{"formula": "a-SiO₂ with a surface OH coverage of 4.1 per nm²", "case": "reaction O-H* + Mo(cht)(CO)3 → O-Mo(CO)3(cht·H)* (Mo(cht)(CO)3 = tricarbonyl(cycloheptatriene)molybdenum) at a full inhibitor layer of acetic acid (bound by AcOH + OH* → C2H3O2* + H2O; 3.4 per nm²), 1.45 nm² cell, gas at 10 Pa", "xc": "transition-state theory on HSE06-D3(BJ)//r²SCAN+rVV10", "remark": "not checked against measurements; one patch of a glass that a learned potential made; the product can fall back, so it assumes a further step that takes 1 s; the slab has a lower form; with estimated vibrations", "log10 of the net rate per site in s⁻¹, ignoring competing reactions (150 °C)": -26.9, "log10 of the net rate per site in s⁻¹, ignoring competing reactions (250 °C)": -24.5, "log10 of the net rate per site in s⁻¹, ignoring competing reactions (350 °C)": -22.8}
{"formula": "OH- and NH-terminated β-Si₃N₄(0001) (6.0 OH/nm², 6.0 NH/nm²)", "case": "reaction O-H* + Ru(EtCp)2 → O-Ru(EtCp)* + EtCpH (Ru(EtCp)2 = bis(ethylcyclopentadienyl)ruthenium) at a full inhibitor layer of (dimethylamino)trimethylsilane (bound by SiMe3(NMe2) + H* → SiC3H9* + C2H7N; 2.0 per nm²), less one molecule per cell,, 1.50 nm² cell, gas at 10 Pa", "xc": "transition-state theory on r²SCAN+rVV10", "remark": "not checked against measurements; from a constrained structure, not a true saddle; the slab has a lower form; with estimated vibrations", "log10 of the net rate per site in s⁻¹, ignoring competing reactions (150 °C)": -15.8, "log10 of the net rate per site in s⁻¹, ignoring competing reactions (250 °C)": -11.9, "log10 of the net rate per site in s⁻¹, ignoring competing reactions (350 °C)": -9.1}